monoclinic hafnium oxide, Ni_i defect, charge +1, spin 1/2, about Ci symmetry, nucleus: Ni with 4 O at 1.98 to 1.99 Å and 2 Hf at 2.47 to 2.48 Å, part of the defect and with the most spin
functional: DD-PBE0 on HSE06 geometries
remark: transition-metal guests' couplings missed their lab check; much of the isotropic part may be the PAW potential's error; the orbital term is left out, and may be large
Fermi contact term for ⁶¹Ni: 124 MHz

4H-silicon carbide, Ni_i defect, 4H polytype, charge +2, spin 1, about C3v symmetry, nucleus: Ni with 6 C at 2.08 to 2.26 Å and 6 Si at 2.15 to 2.56 Å, part of the defect and with the most spin
functional: r2SCAN on HSE06 geometries
remark: transition-metal guests' couplings missed their lab check; much of the isotropic part may be the PAW potential's error; the orbital term is left out, and may be large
Fermi contact term for ⁶¹Ni: 52.8 MHz

wurtzite gallium nitride (No. 186), Ni_Ga defect, charge 0, spin 3/2, about C3v symmetry, nucleus: Ni with 4 N at 1.94 to 1.95 Å, part of the defect and with the most spin
functional: DD-PBE0 on HSE06 geometries
remark: transition-metal guests' couplings missed their lab check; much of the isotropic part may be the PAW potential's error; the orbital term is left out, and may be large
Fermi contact term for ⁶¹Ni: 56.9 MHz